Computed values

MACE-MPA-0 (machine-learned potential) run on NdOPZn [R-3m] finished: formation energy from the elements = -1.90 eV/atom
GGA-PBEsol run on CaIn3 [Pm-3m] finished: formation energy from the elements = -0.36 eV/atom
PET-MAD-S 1.6+D3(BJ) (machine-learned potential) run on CClN [P4/nmm] finished: formation energy from the elements = 0.27 eV/atom
r²SCAN run on Al3Co3Li3Nb2Ta [Cc] finished: formation energy from the elements = -0.15 eV/atom
rev-vdW-DF2 run on Ge2NbNi2 [I4/mmm] (remark: doubtful: it includes the strain energy of another functional's geometry) finished: formation energy from the elements = -0.26 eV/atom
LDA run on cubic perovskite Cl3MnRb (remark: doubtful: it includes the strain energy of another functional's geometry) finished: formation energy from the elements = -1.50 eV/atom; vs observed: Cl3MnRb (hexagonal, hexagonal BaTiO3 type, P63/mmc): formation enthalpy -224.7 kcal/mol (298 K, solution calorimetry)
AM05 run on Ag8In3Bi [R3m] (remark: doubtful: it includes the strain energy of another functional's geometry) finished: formation energy from the elements = 0.01 eV/atom
r²SCAN run on Ba2In7Sn [P-4m2] finished: formation energy from the elements = -0.49 eV/atom
mBEEF run on P3Y2Zr [P-3m1] finished: formation energy from the elements = -1.70 eV/atom
r²SCAN run on K6Fe2O5 [Cm] finished: formation energy from the elements = -1.49 eV/atom
r²SCAN run on CdGeTeO6 [P-31m] finished: formation energy from the elements = -1.26 eV/atom
GGA-PBEsol run on LuV2 [P6/mmm] finished: formation energy from the elements = 0.43 eV/atom
PBEsol+D3(BJ) run on AsGa3N5Sb3 [P3m1] (remark: doubtful: it includes the strain energy of another functional's geometry) finished: formation energy from the elements = 0.27 eV/atom
SevenNet-0 (machine-learned potential) run on CoPt2Cu [P4/mmm] finished: formation energy from the elements = -0.11 eV/atom
LDA run on F3IPdTl2 [Amm2] (remark: doubtful: it includes the strain energy of another functional's geometry) finished: formation energy from the elements = -1.31 eV/atom
LDA run on AlO8Sc3Zn2 [R-3m] (remark: doubtful: it includes the strain energy of another functional's geometry) finished: formation energy from the elements = -3.13 eV/atom
GGA-PBEsol run on IrY2Zn [P4/mmm] finished: formation energy from the elements = -0.58 eV/atom
r²SCAN run on Au2Mg3Pt [P4/mmm] finished: formation energy from the elements = -0.72 eV/atom
r2SCAN+rVV10 run on Se2Sn [Pa-3] (remark: doubtful: it includes the strain energy of another functional's geometry) finished: formation energy from the elements = -0.21 eV/atom; vs observed: Se2Sn (P-3m1): formation enthalpy -124.7 kJ/mol (298 K)
GGA-PBEsol run on C3Hf2W2 [C2/m] finished: formation energy from the elements = -0.61 eV/atom
LDA run on O3PbZn2 [Immm] finished: formation energy from the elements = -1.55 eV/atom
BEEF-vdW run on Se4Ta2Ti [C2/m] (remark: doubtful: it includes the strain energy of another functional's geometry) finished: formation energy from the elements = -0.81 eV/atom
LAK run on ordered Mg0.4Cd0.2Zn0.4Se [I-4m2] (remark: doubtful: it includes the strain energy of another functional's geometry) finished: formation energy from the elements = -1.08 eV/atom
GGA-PBEsol run on Pt2U [Cmcm] finished: formation energy from the elements = -0.61 eV/atom